DFT results

r²SCAN gives a Ga atom (bonded to 4 O at 1.81 to 1.86 Å) in a-InGaO (In:Ga = 1:1) (defect-free quenched configuration #6) (remark: such values missed their lab check; a learned potential made the glass) a C_Q (e²qQ/h) of ⁷¹Ga of 15.2 MHz and an asymmetry parameter η of the electric field gradient tensor of 0.82.